First-principles data

crystal; symmetry; system; method; remark; electron affinity χ [eV]
CuI; -; neutral I-on-Cu antisite defect (I_Cu) in a sheet, supercell size: 36 atoms; HISS; doubtful: a label or description may not fit the structure that was computed; 5.9
(001) cubic IrPTe surface; P2₁3; 15.1 Å thick; SG4; -; 4.5
(11-20) rhombohedral Cd₂Zn₂S₃Se surface; R3m; 8.0 Å thick; DFT-r2SCAN; -; 3.9
Ge2STe; R3m; (11-20) surface, 4.0 Å film; optB86b-vdW; -; 4.1
UGeO4; I41/a; (001) surface, 5.5 Å film; PBEsol+SOC; -; 4.2
Cu2GaAsSe4; I-42m; (100) surface, 14.2 Å film; DFT-HSE06; -; 4.5
(100) orthorhombic BaSrMgAs₂ surface; Cmc2₁; 6.8 Å thick; DFT-r2SCAN; -; 2.9
(001) ullmannite-type IrBiSe surface; -; 6.3 Å thick; DFT-HSE06; -; 4.1